Computed values

Formula	Space group	Case	Method	Enthalpy of formation [eV atom⁻¹]
hexagonal Hg3BeS4	P6_3mc, no. 186	-	r2SCAN+rVV10	-0.43
tetragonal Zr4AlGe	I422, no. 97	without spin polarization	DFT (r2SCAN)	-0.60